Compound  Space group  System  Method  Remark  Result
Y2CBr2  R-3m  As substituting for C, 1 in 7  rVV10  doubtful  net μ_spin per cell 0.280 μ_B; largest on-site spin moment 0.009 μ_B
InCuFe2Se4  I-42m  Hg substituting for In, 1 in 4  HSE06  doubtful  net μ_spin per cell 0.000 μ_B; largest on-site spin moment 3.504 μ_B
K2SrCr2O8  R-3m  neutral O vacancy (2-fold site), 52-atom cell  HSE06  -  net μ_spin per cell 2 μ_B; largest on-site spin moment 1.923 μ_B
CoMnSnTi  #216  neutral manganese on the cobalt site, 32-atom cell  r²SCAN  doubtful: the moment doesn't fit the electron count, so bands are partly filled on this k-mesh  net μ_spin per cell 26.17 μ_B; largest on-site spin moment 3.309 μ_B
ordered ZnS₀.₇₅Se₀.₂₅  #186  bismuth incorporated on the selenium sublattice, 1 in 6  r²SCAN  doubtful: the moment doesn't fit the electron count, so bands are partly filled on this k-mesh  net μ_spin per cell 0.750 μ_B; largest on-site spin moment 0.175 μ_B
CuF₃  -  oxygen incorporated on the fluorine sublattice in a sheet, 1 in 24  r2SCAN+D4  -  net μ_spin per cell 17 μ_B; largest on-site spin moment 1.319 μ_B
Al₂Se₃TeZn  #1  neutral aluminum monovacancy (site 2 of 2), 35-atom cell  WC  -  net μ_spin per cell 0.990 μ_B; largest on-site spin moment 0.379 μ_B
GaGeMn  #129  tin incorporated on the gallium sublattice, 1 in 8  r²SCAN  doubtful  net μ_spin per cell 25.64 μ_B
Co₂Cu₅Pt  #65  ruthenium incorporated on the cobalt sublattice (next to 2 Co and 10 Cu), 1 in 8  r²SCAN  doubtful  net μ_spin per cell 15.58 μ_B
Cd₃Mg₃S₅Se  #6  silver incorporated on the magnesium sublattice (site 3 of 3), 1 in 6  HSE06  doubtful  net μ_spin per cell 1 μ_B
B2 HRb  -  barium incorporated on the rubidium sublattice, 1 in 16  r²SCAN  doubtful: the moment doesn't fit the electron count, so bands are partly filled on this k-mesh  net μ_spin per cell 0.777 μ_B; largest on-site spin moment 0.045 μ_B
BaF₄Mn  #36  iron incorporated on the manganese sublattice, 1 in 4  PBEsol+U  not the ground state  net μ_spin per cell 19 μ_B; largest on-site spin moment 4.687 μ_B
Sc3GaO6  Cmc21  neutral Ga vacancy, 40-atom cell  LDA  -  net μ_spin per cell 3 μ_B; largest on-site spin moment 0.720 μ_B
Cu4TiTe4  I-42m  neutral Ti vacancy, 36-atom cell  PBEsol  -  net μ_spin per cell 0.003 μ_B; largest on-site spin moment 0.000 μ_B
PtS  P42/m  W substituting for Pt (site 3 of 3), 1 in 16  rVV10  doubtful: the moment doesn't fit the electron count, so bands are partly filled on this k-mesh  net μ_spin per cell 3.639 μ_B; largest on-site spin moment 2.057 μ_B
MgPbSSe  #187  phosphorus incorporated on the sulfur sublattice (next to 6 Mg), 1 in 8  HSE06  doubtful  net μ_spin per cell 0.500 μ_B; largest on-site spin moment 0.168 μ_B
Rb2TiBr6  Fm-3m  neutral Rb vacancy, 36-atom cell  r2SCAN+D3(BJ)-ATM  doubtful  net μ_spin per cell 1 μ_B
Al₄GaInP₆  #156  zinc incorporated on the indium sublattice, 1 in 4  PBEsol  doubtful: the moment doesn't fit the electron count, so bands are partly filled on this k-mesh  net μ_spin per cell 0.556 μ_B; largest on-site spin moment 0.073 μ_B
BeF₃Rb  #19  neutral fluorine monovacancy (site 1 of 3), 40-atom cell  r2SCAN+rVV10  -  net μ_spin per cell 1 μ_B; largest on-site spin moment 0.051 μ_B
MgAl2O4 spinel  Fd-3m  Cu substituting for Mg, 12.5% Cu  r²SCAN  -  net μ_spin per cell 1 μ_B; largest on-site spin moment 0.670 μ_B
HfO₄Si  #141  rhenium incorporated on the silicon sublattice, 12.5% Re  r²SCAN  -  net μ_spin per cell 3 μ_B; largest on-site spin moment 1.361 μ_B
ScHf2Zr4Ti  P4/mmm  V substituting for Ti, 1 in 4  r²SCAN  doubtful: the cells may be in different spin or electronic states, so their differences needn't come from the stated change  net μ_spin per cell 1.222 μ_B
RbK2Mn2F7  I4/mmm  Fe substituting for Mn, 1 in 4  SCAN+rVV10  not the ground state  net μ_spin per cell 19 μ_B; largest on-site spin moment 4.610 μ_B
AlO₄W  #12  arsenic incorporated on the oxygen sublattice (site 3 of 3), 1 in 24  PBEsol  -  net μ_spin per cell 1 μ_B; largest on-site spin moment 0.164 μ_B
ilmenite NiO₃Ti  -  magnesium incorporated on the titanium sublattice, 1 in 8  PBEsol  -  net μ_spin per cell 14 μ_B; largest on-site spin moment 1.465 μ_B
Cs₄LiNi₅S₈  #6  close pair  r2SCAN+rVV10  doubtful: the moment doesn't fit the electron count, so bands are partly filled on this k-mesh  net μ_spin per cell 1.843 μ_B; largest on-site spin moment 0.546 μ_B
Cu₂Ni  #164  neutral nickel monovacancy, 27-atom cell  r2SCAN+rVV10  doubtful  net μ_spin per cell 3.957 μ_B
InN₈Sc₅Y₂  #160  carbon incorporated on the nitrogen sublattice (site 3 of 8), 1 in 24  TM  doubtful: the moment doesn't fit the electron count, so bands are partly filled on this k-mesh  net μ_spin per cell 0.768 μ_B; largest on-site spin moment 0.221 μ_B
YSc4AlN6  Cm  neutral Sc vacancy (site 4 of 4), 24-atom cell  SCAN  doubtful: the moment doesn't fit the electron count, so bands are partly filled on this k-mesh  net μ_spin per cell 2.497 μ_B; largest on-site spin moment 0.436 μ_B
GeO2  Pnma  In substituting for Ge, 1 in 8  TPSS  -  net μ_spin per cell 1 μ_B; largest on-site spin moment 0.243 μ_B
Cr₂MnSe₄  #227  neutral chromium on the manganese site, 28-atom cell  r2SCAN+SOC  -  net μ_spin per cell 43.01 μ_B; largest on-site spin moment 4.320 μ_B; maximum absolute site-resolved orbital moment m_orb 0.018 μ_B
Na2BeS2  C2/c  P substituting for S, 1 in 12  PBEsol  doubtful: it relaxed to a cell whose proportions differ from the given one's by over 8%  net μ_spin per cell 1.002 μ_B; largest on-site spin moment 0.295 μ_B